[r²SCAN+D3(BJ)-ATM] SrCuO6I (P312), neutral H interstitial, pure-element reservoirs, 27-atom supercell: formation energy = -0.78 eV
[DFT (PBEsol)] intermetallic Mn2Fe3Co2, (110)-oriented slab, film thickness ~11 Å, plane indexed on the ordered lattice, Ni replacing the outermost Co atoms: mean distance to the nearest neighbour = 2.352 Å, height between the outermost atoms = 10.62 Å, distance from a replaced site to the nearest atom of the rest of the film = 2.278 Å
[r²SCAN+D3(BJ)] VMo2NbS8 (Cm), neutral S-on-Mo antisite (site 1 of 2), 24-atom cell, from the pure elements: formation energy = 4.87 eV
[mTASK] (1 0 0)-oriented rubidium calcium trichloride surface (P4/mbm), 3.7 Å slab: ionization energy = 6.97 eV